Simulation summary

methylated amorphous SiO2 (a model of SiOCH), with 2.8 Si-CH3 and 1.4 OH per nm², carrying the product of O-H* + Ru(C6H6)(chd) → O-Ru(C6H6)(chd·H)*, reaction Ru(C6H6)(chd·H)* + H2 → RuH(C6H6)* + chd·H2, cell footprint 1.45 nm² by r²SCAN+rVV10 (remark: one patch of a glass that a learned potential made; the slab may have a lower form) -> product-state length of the newly formed Ru–H bond 1.60 Å
amorphous Si3N4 with 4.3 NH2 and 4.3 NH per nm², carrying the product of N-H* + Ru(C6H6)(chd) → N-Ru(C6H6)(chd·H)*, reaction Ru(C6H6)(chd·H)* + H2 → RuH(C6H6)* + chd·H2, 1.16 nm² cell by r²SCAN+rVV10 (remark: its edge-sharing tetrahedra may be unusually reactive; one patch of a glass that a learned potential made; other bonds change too; the precursor's own reaction is doubtful; the slab has a lower form) -> product-state length of the newly formed Ru–H bond 1.60 Å